First-principles data

Task: estimate the PET-OMAD-S (machine-learned potential) result for Ag2TlBSe4 (I-4).
Answer: C44 21.73 GPa, Poisson's ratio (Hill) 0.368, aggregate compressional wave velocity V_P 3.551 km s⁻¹, S-wave velocity of the polycrystalline material 1.624 km s⁻¹ and elastic-constant Debye temperature T_D 190.8 K

Q: What does DFT (PBEsol) give for GaAsO3 (R3m)?
A: The C44 is 8.67 GPa, the G_H is 21.01 GPa, the Hill-averaged Young's modulus is 58.68 GPa, the Poisson's ratio (Hill) is 0.396, the aggregate compressional wave velocity V_P is 4.897 km s⁻¹ and the S-wave velocity of the polycrystalline material is 2.029 km s⁻¹.

Q: What does PET-OMat-S (machine-learned potential) give for PtAu2Zn (P4mm)?
A: The C44 is 36.80 GPa, the Poisson's ratio (Hill) is 0.407, the aggregate compressional wave velocity V_P is 3.321 km s⁻¹, the S-wave velocity of the polycrystalline material is 1.314 km s⁻¹ and the elastic-constant Debye temperature T_D is 174.8 K.

Task: estimate the MACE-MPA-0 (machine-learned potential) result for Be2CdZnS4 (P3m1).
Answer: C44 25.94 GPa, Poisson's ratio (Hill) 0.304, aggregate compressional wave velocity V_P 5.609 km s⁻¹, S-wave velocity of the polycrystalline material 2.975 km s⁻¹ and elastic-constant Debye temperature T_D 373.6 K

Q: What does MACE-MPA-0 (machine-learned potential) give for ZrTa2Ga4 (I4/mmm)?
A: The C44 is 47.03 GPa, the Poisson's ratio (Hill) is 0.297, the aggregate compressional wave velocity V_P is 4.778 km s⁻¹, the S-wave velocity of the polycrystalline material is 2.565 km s⁻¹ and the elastic-constant Debye temperature T_D is 331.1 K.

Task: estimate the PET-OMat-S (machine-learned potential) result for Hf2NiSn3 (R-3m).
Answer: C44 36.27 GPa, Poisson's ratio (Hill) 0.334, aggregate compressional wave velocity V_P 3.754 km s⁻¹, S-wave velocity of the polycrystalline material 1.874 km s⁻¹ and elastic-constant Debye temperature T_D 229.1 K

Task: estimate the PET-OMAD-S (machine-learned potential) result for LiCaRuGa3 (R3m).
Answer: C44 51.13 GPa, Poisson's ratio (Hill) 0.275, aggregate compressional wave velocity V_P 4.944 km s⁻¹, S-wave velocity of the polycrystalline material 2.756 km s⁻¹ and elastic-constant Debye temperature T_D 354.0 K

Q: What does PET-MAD-S 1.6 (machine-learned potential) give for HfTi2Pt4Bi4 (I-42m)?
A: The C44 is 38.42 GPa, the Poisson's ratio (Hill) is 0.364, the aggregate compressional wave velocity V_P is 3.394 km s⁻¹, the S-wave velocity of the polycrystalline material is 1.569 km s⁻¹ and the elastic-constant Debye temperature T_D is 183.1 K.

Q: What does GFN1-xTB (tight binding) give for Pb3HgTe4 (P4/mmm)?
A: The C44 is 15.08 GPa, the Poisson's ratio (Hill) is 0.286, the aggregate compressional wave velocity V_P is 3.954 km s⁻¹, the S-wave velocity of the polycrystalline material is 2.165 km s⁻¹ and the elastic-constant Debye temperature T_D is 232.4 K.

Q: What does SevenNet-l3i5 (machine-learned potential) give for Ti4InC2S (P-6m2)?
A: The C44 is 64.41 GPa, the Poisson's ratio (Hill) is 0.282, the aggregate compressional wave velocity V_P is 6.750 km s⁻¹, the S-wave velocity of the polycrystalline material is 3.716 km s⁻¹ and the elastic-constant Debye temperature T_D is 513.4 K.

Q: What does PET-MAD-S 1.6+D3(BJ) (machine-learned potential) give for Cd7S2Se3Te2 (R3m)?
A: The C44 is 13.12 GPa, the Poisson's ratio (Hill) is 0.362, the aggregate compressional wave velocity V_P is 3.554 km s⁻¹, the S-wave velocity of the polycrystalline material is 1.653 km s⁻¹ and the elastic-constant Debye temperature T_D is 180.4 K.

Q: What does PET-MAD-S 1.6 (machine-learned potential) give for Ba4H4At3I (I4mm)?
A: The C44 is 14.06 GPa, the Poisson's ratio (Hill) is 0.239, the aggregate compressional wave velocity V_P is 2.463 km s⁻¹, the S-wave velocity of the polycrystalline material is 1.443 km s⁻¹ and the elastic-constant Debye temperature T_D is 151.3 K.

Task: estimate the PET-OMat-S (machine-learned potential) result for Cr2InB (P6_3/mmc).
Answer: C44 90.74 GPa, Poisson's ratio (Hill) 0.208, aggregate compressional wave velocity V_P 5.767 km s⁻¹, S-wave velocity of the polycrystalline material 3.503 km s⁻¹ and elastic-constant Debye temperature T_D 487.7 K

Q: What does PET-OMat-S (machine-learned potential) give for Pb3MgSnS5 (R3m)?
A: The C44 is 40.81 GPa, the Poisson's ratio (Hill) is 0.288, the aggregate compressional wave velocity V_P is 3.826 km s⁻¹, the S-wave velocity of the polycrystalline material is 2.086 km s⁻¹ and the elastic-constant Debye temperature T_D is 237.8 K.

Task: estimate the SevenNet-0 (machine-learned potential) result for Ba2ZnAgN (P4/mmm).
Answer: C44 18.58 GPa, Poisson's ratio (Hill) 0.308, aggregate compressional wave velocity V_P 3.342 km s⁻¹, S-wave velocity of the polycrystalline material 1.759 km s⁻¹ and elastic-constant Debye temperature T_D 195.7 K

Q: What does EAM (force field) give for Ti3AuAl2 (P4/mmm)?
A: The C44 is 27.56 GPa, the Poisson's ratio (Hill) is 0.358, the aggregate compressional wave velocity V_P is 3.891 km s⁻¹, the S-wave velocity of the polycrystalline material is 1.829 km s⁻¹ and the elastic-constant Debye temperature T_D is 235.2 K.

Task: estimate the DFT (PBEsol) result for MgScPdIn (F-43m).
Answer: C44 53.98 GPa, direction-averaged Drude plasma frequency 5.284 eV, product of resistivity and electron mean free path, averaged over directions 11.20 10⁻¹⁶ Ω m² and Poisson's ratio (Hill) 0.352

Task: estimate the HISS+SOC result for NaAlHf2O6 (R3).
Answer: C44 98.62 GPa, highest Γ-point phonon frequency of the simulation cell 831.7 cm⁻¹, Poisson's ratio (Hill) 0.262, aggregate compressional wave velocity V_P 6.442 km s⁻¹, S-wave velocity of the polycrystalline material 3.659 km s⁻¹ and elastic-constant Debye temperature T_D 538.6 K

Task: estimate the PET-MAD-S 1.6 (machine-learned potential) result for Pt5Pd3 (R-3m).
Answer: C44 28.33 GPa, Poisson's ratio (Hill) 0.409, aggregate compressional wave velocity V_P 3.773 km s⁻¹, S-wave velocity of the polycrystalline material 1.482 km s⁻¹ and elastic-constant Debye temperature T_D 201.8 K

Q: What does DFT-LDA give for MgY2Al (Fm-3m)?
A: The C44 is 63.28 GPa, the Poisson's ratio (Hill) is 0.243, the aggregate compressional wave velocity V_P is 5.259 km s⁻¹, the S-wave velocity of the polycrystalline material is 3.064 km s⁻¹ and the elastic-constant Debye temperature T_D is 353.8 K.

Q: What does PET-OMAD-S (machine-learned potential) give for Pb3Si5Ge8 (R3m)?
A: The C44 is 18.35 GPa, the Poisson's ratio (Hill) is 0.320, the aggregate compressional wave velocity V_P is 3.946 km s⁻¹, the S-wave velocity of the polycrystalline material is 2.030 km s⁻¹ and the elastic-constant Debye temperature T_D is 232.3 K.

Task: estimate the MACE-MPA-0 (machine-learned potential) result for Ba2NbSnO6 (P4/mmm).
Answer: C44 70.06 GPa, Poisson's ratio (Hill) 0.221, aggregate compressional wave velocity V_P 5.635 km s⁻¹, S-wave velocity of the polycrystalline material 3.374 km s⁻¹ and elastic-constant Debye temperature T_D 453.0 K

Q: What does PET-MAD-S 1.6+D3(BJ) (machine-learned potential) give for AsSeCl (P6_3mc)?
A: The C44 is 13.34 GPa and the Poisson's ratio (Hill) is 0.233.

Q: What does hybrid DFT (HSE06) give for Ba2PdAuP2 (P-6m2)?
A: The C44 is 30.39 GPa, the Poisson's ratio (Hill) is 0.294, the aggregate compressional wave velocity V_P is 3.945 km s⁻¹, the S-wave velocity of the polycrystalline material is 2.132 km s⁻¹ and the elastic-constant Debye temperature T_D is 242.3 K.